[DFT-r2SCAN] Cs2GeSi in P-42c: volume = 40.0 Å³/atom
[DFT-r2SCAN] CoPdS2 in C2: volume = 18.1 Å³/atom
[optB86b-vdW] CuBi2 in P-3m1, #164, non-spin-polarized: volume = 26.8 Å³/atom
[DFT-r2SCAN] Rb2NiSe3 in P-1, #2: volume = 29.9 Å³/atom
[DFT-PBEsol] Lu2Fe3Ru in P63/mmc, #194: volume = 14.9 Å³/atom
[r²SCAN+rVV10] Cs8VAs14O3F in P1, #1: volume = 33.2 Å³/atom
[DFT-r2SCAN] Sr2AgF7 in P-1, #2: volume = 14.3 Å³/atom
[DFT-r2SCAN] La4Y2O9 in C2/m: volume = 15.9 Å³/atom